Computed values

[r²SCAN] ZrHfSrBaO₆ (space group No. 216), (001) biaxial strain, ε = -1%: ρ = 6.929 g/cc, mean distance to the closest neighbouring atom = 2.228 Å, shortest Sr–neighbor distance in the first coordination shell = 2.910 Å, maximum first-shell bond length around strontium = 2.932 Å, out-of-plane strain ε⊥ for the (001) orientation = 0.502 %
[GGA-PBE] ordered Sc₀.₅In₀.₅N (space group No. 164): ρ = 6.350 g/cc, mean distance to the closest neighbouring atom = 2.297 Å, lattice constant a = 3.268 Å, lattice parameter c = 15.93 Å, average distance from the In site to its 6 nearest neighbors = 2.336 Å
[LDA] Al₂Zn₂Na (space group No. 139): ρ = 3.815 g/cc, mean distance to the closest neighbouring atom = 2.669 Å, lattice constant a = 3.882 Å, lattice parameter c = 12.00 Å, average distance from the Na site to its 16 nearest neighbors = 3.306 Å
[GGA-PBE] B1 indium nitride, under uniaxial strain of +0.8% in the [001] direction: ρ = 8.173 g/cc, mean distance to the closest neighbouring atom = 2.348 Å, shortest In–neighbor distance in the first coordination shell = 2.348 Å, maximum first-shell bond length around indium = 2.373 Å, average transverse strain = -0.243 %; vs lab value: unstrained InN (P63mc): density = 6.88 g/cm³
[GGA-PBE] cubic strontium titanate, under uniaxial strain of +1% in the [001] direction: ρ = 4.951 g/cc, mean distance to the closest neighbouring atom = 2.134 Å, shortest Sr–neighbor distance in the first coordination shell = 2.780 Å, maximum first-shell bond length around strontium = 2.798 Å, average transverse strain = -0.234 %; vs lab value: unstrained SrTiO3 (tausonite, cubic perovskite, Pm-3m): density = 5.12 g/cm³
[GGA-PBEsol] TiNbSn₂O₆ (space group No. 107): ρ = 6.095 g/cc, mean distance to the closest neighbouring atom = 1.997 Å, lattice constant a = 5.579 Å
[GGA-PBE] CoPtGeSi (space group P21): ρ = 10.41 g/cc, mean distance to the closest neighbouring atom = 2.366 Å, lattice constant a = 4.521 Å, length of lattice vector b = 4.466 Å, lattice parameter c = 5.626 Å, conventional-cell β = 94.94 deg
[PBE+D3(BJ)] ReSeTe (space group No. 164): ρ = 10.21 g/cc, mean distance to the closest neighbouring atom = 2.582 Å, lattice constant a = 3.318 Å, average distance from the Re site to its 6 nearest neighbors = 2.626 Å
[rev-vdW-DF2] SnMgSe2 (space group P4mm): ρ = 4.574 g/cc, mean distance to the closest neighbouring atom = 2.685 Å, lattice constant a = 5.153 Å, lattice parameter c = 4.114 Å, average distance from the Se site to its 4 nearest neighbors = 2.770 Å
[GGA-PBE] TiVW2 (space group P2/m): ρ = 12.49 g/cc, mean distance to the closest neighbouring atom = 2.661 Å, lattice constant a = 5.192 Å, length of lattice vector b = 4.403 Å, lattice parameter c = 5.504 Å, conventional-cell β = 99.81 deg
[GGA-PBEsol] rock-salt RbF (space group Fm-3m): ρ = 3.932 g/cc, mean distance to the closest neighbouring atom = 2.805 Å, lattice constant a = 5.609 Å, average distance from the Rb site to its 6 nearest neighbors = 2.805 Å; vs lab value: density = 3.843 g/cm³ (rock salt, polycrystal), a = 5.652 Å (fcc, 298 K)
[GGA-PBEsol] Nb₂S₅ (space group No. 59), at 4 gigapascals: ρ = 3.594 g/cc, mean distance to the closest neighbouring atom = 2.266 Å, smallest separation between any niobium atom and another atom = 2.173 Å